## electron-impact cracking of NiCl₂ gas to NiCl⁺ + Cl + 2e⁻
r2SCAN-D4//ωB97X-D3(BJ) results
remark: not checked against measurements
thermochemical threshold E_th(0 K): 13.10 eV

## the gas-phase dissociative ionization e⁻ + V(OH)3 → V(OH)2 + OH⁺ + 2 e⁻
CCSD(T)//ωB97X-D3(BJ) results
remark: not checked against measurements
thermochemical threshold E_th(0 K): 16.91 eV

## dipolar dissociation (DD) channel e⁻ + CoHCl → H⁻ + [CoCl]⁺ + e⁻ (gas phase)
r2SCAN-D4//ωB97X-D3(BJ) results
remark: not checked against measurements
thermochemical threshold E_th(0 K): 10.64 eV

## the gas-phase dissociative electron attachment e⁻ + As(NCO)3 → As(NCO)2 + NCO⁻
B2GP-PLYP-D3(BJ)//ωB97X-D3(BJ) results
remark: not checked against measurements
thermochemical threshold E_th(0 K): -0.22 eV

## gas-phase reaction e + SiCl₂(NH₂) → SiCl(NH₂) + Cl⁺ + 2e
CCSD(T)//ωB97X-D3(BJ) results
remark: not checked against measurements
thermochemical threshold E_th(0 K): 15.54 eV

## the gas-phase dissociative ionization e⁻ + GeF3(OH) → GeF3⁺ + OH + 2 e⁻
ωB97M-V//ωB97X-D3(BJ) results
remark: not checked against measurements
thermochemical threshold E_th(0 K): 14.46 eV

## the gas-phase ion-pair formation e⁻ + SnEt4 → SnEt3⁺ + C2H5⁻ + e⁻
B2GP-PLYP-D3(BJ)//ωB97X-D3(BJ) results
remark: not checked against measurements
thermochemical threshold E_th(0 K): 9.15 eV

## gas-phase dissociative ionization e⁻ + SiBr(NMe2)2 → Si(NMe2)2⁺ + Br + 2 e⁻
r2SCAN-D4//ωB97X-D3(BJ) results
remark: not checked against measurements
thermochemical threshold E_th(0 K): 9.76 eV

## gas-phase ion-pair formation e⁻ + SnMe3(CH2SiMe3) → SnMe3⁻ + CH2SiMe3⁺ (rearranged) + e⁻
PBE0-D3(BJ)//ωB97X-D3(BJ) results
remark: not checked against measurements
thermochemical threshold E_th(0 K): 7.85 eV

## gas-phase reaction e + SiOCl → SiO + Cl⁺ + 2e
PBE0-D3(BJ)//ωB97X-D3(BJ) results
remark: not checked against measurements
thermochemical threshold E_th(0 K): 15.05 eV

## electron-impact cracking of SnHBr gas to SnBr⁺ + H + 2e⁻
CCSD(T)//ωB97X-D3(BJ) results
remark: not checked against measurements
thermochemical threshold E_th(0 K): 9.59 eV

## the gas-phase dissociative electron attachment e⁻ + SO2(OH) → SO(OH) + O⁻
CCSD(T)//ωB97X-D3(BJ) results
remark: not checked against measurements
thermochemical threshold E_th(0 K): 2.36 eV

## gas-phase ion-pair formation e⁻ + Ir(allyl)(CO)3 → Ir(CO)3⁻ + allyl⁺ + e⁻
B2GP-PLYP-D3(BJ)//ωB97X-D3(BJ) results
remark: not checked against measurements
thermochemical threshold E_th(0 K): 8.25 eV

## the gas-phase dissociative ionization e⁻ + CFBr → CF + Br⁺ + 2 e⁻
ωB97M-V//ωB97X-D3(BJ) results
thermochemical threshold E_th(0 K): 14.36 eV

## dissociative attachment process e + IrOI → I⁻ + IrO in the gas phase
CCSD(T)//ωB97X-D3(BJ) results
remark: not checked against measurements; some of this molecule's thresholds have a large triples correction; a ground state's spin is unsure
thermochemical threshold E_th(0 K): 0.04 eV

## the gas-phase ion-pair formation e⁻ + InMe2(OiPr) → InMe2⁺ + OiPr⁻ + e⁻
B2GP-PLYP-D3(BJ)//ωB97X-D3(BJ) results
remark: not checked against measurements
thermochemical threshold E_th(0 K): 7.52 eV

## dissociative electron capture by P(NH₂) to form P + NH₂⁻ in the gas phase
r2SCAN-D4//ωB97X-D3(BJ) results
remark: not checked against measurements; a ground state's spin is unsure
thermochemical threshold E_th(0 K): 2.58 eV

## CHF₂CFCF₃⁻ + H dissociation channel of electron attachment to an isolated CF₃CHFCHF₂ molecule, parent molecule: 1,1,1,2,3,3-hexafluoropropane
CCSD(T)//ωB97X-D3(BJ) results
remark: not checked against measurements
thermochemical threshold E_th(0 K): 2.04 eV

## NH₂⁻ formation from ZrCl₂(NH₂) by gas-phase DEA with loss of neutral ZrCl₂
ωB97M-V//ωB97X-D3(BJ) results
remark: not checked against measurements
thermochemical threshold E_th(0 K): 3.89 eV

## the gas-phase dissociative electron attachment e⁻ + AsCl2Br → AsClBr + Cl⁻
PBE0-D3(BJ)//ωB97X-D3(BJ) results
remark: not checked against measurements
thermochemical threshold E_th(0 K): -0.39 eV

## gas-phase dissociative ionization e⁻ + InCl(NMe3) → In(NMe3) + Cl⁺ + 2 e⁻
PBE0-D3(BJ)//ωB97X-D3(BJ) results
remark: not checked against measurements
thermochemical threshold E_th(0 K): 17.51 eV

## the gas-phase dissociative ionization e⁻ + HfCp(OH)2 → Hf(OH)2 + Cp⁺ + 2 e⁻
B2GP-PLYP-D3(BJ)//ωB97X-D3(BJ) results
remark: not checked against measurements
thermochemical threshold E_th(0 K): 12.51 eV

## the gas-phase dissociative ionization e⁻ + GaOF → GaF⁺ + O + 2 e⁻
CCSD(T)//ωB97X-D3(BJ) results
remark: not checked against measurements
thermochemical threshold E_th(0 K): 13.52 eV

## the gas-phase dissociative electron attachment e⁻ + HfF2(NH2) → HfF2⁻ + NH2
B2GP-PLYP-D3(BJ)//ωB97X-D3(BJ) results
remark: not checked against measurements
thermochemical threshold E_th(0 K): 3.59 eV